## HfTa₂WO₁₀ (space group P4mm, #99), +1.8% [110]/[001] shear strain
HSE results
mean distance to the closest neighbouring atom: 1.841 Å
minimum first-shell distance around Ta: 1.801 Å
longest Ta bond length in the first coordination shell: 1.900 Å

## CdSn (space group Pm-3m, #221), in the unit cell of InSn
LDA results
density of states within about 0.2 eV of the Fermi energy: 0.483 states/eV per atom
⟨v_F⟩: 12.16 10⁵ m/s

## ScHfRuCo (space group F-43m)
GGA-PBEsol results
remark: without LO-TO splitting
top zone-centre optical mode: 254 1/cm

## ZrNiZnAl (space group P-3m1, #164)
HSE results
calculated band-gap energy: 0.00 eV

## Ti₆N (space group P-31m, #162), ε_biax = +0.5% in the (0001) plane
HSE results
remark: without LO-TO splitting
top zone-centre optical mode: 556 1/cm

## BaMgCu₂P₂ (space group P-3m1, #164), (11-20) biaxial strain, ε_∥ = +1%, ε_⊥ = 0
r²SCAN results
frequency of the lowest Γ-point optical mode (negative values denote imaginary frequencies): 83.98 1/cm

## La₂CoRh₂Ni (space group C2/m, #12), [010] axis strained by +1.6%, remaining dimensions unchanged
TM results
calculated band-gap energy: 0.00 eV

## In2Al2PAs3 (space group P-4m2), +1% biaxial strain in the (110) plane
GGA-PBEsol results
V/N: 25.0 Å^3/atom

## Ca2Ag3 (space group P-3m1)
HISS results
remark: without LO-TO splitting
top zone-centre optical mode: 184 1/cm

## V2SiO5 (space group I41/amd), -3% uniaxial strain along [001]
GGA-PBEsol results
calculated band-gap energy: 0.00 eV

## CoAu₅ (space group Cmmm, #65)
r²SCAN results
remark: not the ground state
formation energy from the elements: 0.07 eV atom⁻¹

## Co₇Cu (space group Fm-3m, #225)
LDA results
remark: doubtful
density of states within about 0.2 eV of the Fermi energy: 1.174 states/eV per atom

## InGa₂P₃ (space group Cmc2₁, #36), ε_biax = -2.4% in the (100) plane
r²SCAN results
energy relative to the unstrained structure: 13.94 meV atom⁻¹
⟨σ_∥⟩ (tension positive): -4.286 GPa

## GaAl4N5 (space group I4/m)
SevenNet-l3i5 (machine-learned potential) results
frequency of the lowest Γ-point optical mode (negative values denote imaginary frequencies): 187.8 1/cm

## Co₂C (dicobalt carbide) (space group Pnnm, #58), [100] axis strained by +2.4%, remaining dimensions unchanged
r2SCAN+rVV10 results
density of states within about 0.2 eV of the Fermi energy: 0.956 states/eV per atom
energy relative to the unstrained structure: 5.918 meV atom⁻¹
applied uniaxial stress (σ > 0 for tension): 8.815 GPa

## ZnSiN2 (space group R3m)
LDA results
calculated E_g^dir: 0.873 eV

## NbV3Au3 (space group P6mm)
PET-OMat-S (machine-learned potential) results
remark: not the ground state
formation energy from the elements: 0.23 eV atom⁻¹

## SiO2 (space group C2221)
DD-r2SCANH results
calculated band-gap energy: 10.56 eV
experimental value: SiO2 (phase not stated): band gap = 9.0 eV (300 K)

## In₂Ga₂AlP₅ (space group I-4m2, #119)
GGA-PBEsol results
remark: without LO-TO splitting
top zone-centre optical mode: 431 1/cm

## TiIrRhIn (space group I-4m2, #119), ε_biax = +1% in the (001) plane
GGA-PBEsol results
V/N: 15.5 Å^3/atom

## Sb₄AlN₅ (space group R3m, #160), in the unit cell of In₄AlN₅
GGA-PBEsol results
calculated band-gap energy: 0.00 eV

## CdPb₄S₂Se₃ (space group Imm2, #44)
HSE results
V/N: 36.1 Å^3/atom

## CsOsF₆ (caesium hexafluoroosmate(V)) (space group R-3m, #166)
r²SCAN results
V/N: 18.6 Å^3/atom

## Ga₃AlSbP₃ (space group Pm, #6)
r2SCAN+rVV10 results
formation energy from the elements: -0.43 eV atom⁻¹